Calculated properties

## single interstitial Pd atom in a-Si₃N₄, charge state q = 0, arithmetic mean over cells
HSE06 on r2SCAN geometries results
remark: not checked against measurements; a learned potential made the glass; the guest binds to a flaw of the glass in some cells; the glass settles at the lowest site, which raises the barrier
overall barrier to travel 10 Å from the most stable position: 2.66 eV

## bare (110)-oriented tungsten surface, Si atom (bonded to H and 3 N) of intact adsorbed SiH(NMe2)3, 0.88 nm⁻² coverage
RPBE ΔSCF on r2SCAN+rVV10 geometries results
remark: its lab check passed, but had no case like this; at best metastable, as a reacted form is lower
Si 2p3/2 binding energy (referenced to the Fermi level, calibrated to one measured line): 101.52 eV

## a-In-Zn-O (cation ratio In:Zn = 1:1), O atom (bonded to 1 In and 3 Zn; 2.81 Å from the defect) at an O vacancy with one H 4.1 Å away (charge -1; as H on metal; the missing O was bonded to 2 In and 2 Zn; the metals nearest to the vacant site are Zn at 1.6 Å, In at 1.8 Å, In at 2.5 Å, In at 3.1 Å and Zn at 3.3 Å)
HSE06 on r2SCAN geometries results
remark: such values missed their lab check; a learned potential made the glass; metals trap two of the electrons, and in HSE06 such forms are almost never as stable as charge +1
¹⁷O QCC (C_Q): 2.16 MHz

## lone Zr adatom on stepped Au(111) at the B step (triangular microfacet)
transition-state theory on RPBE results
remark: the same calculation in r2SCAN+rVV10 missed its lab check on barriers; the prefactor is assumed, and may be tenfold off; only a scale, as the barrier is under 3 kT
hop frequency per pathway on the terrace at 100 °C: 5.2e+11 s⁻¹
hop frequency per pathway on the terrace at 250 °C: 1.6e+12 s⁻¹
hop frequency per pathway on the terrace at 400 °C: 3.1e+12 s⁻¹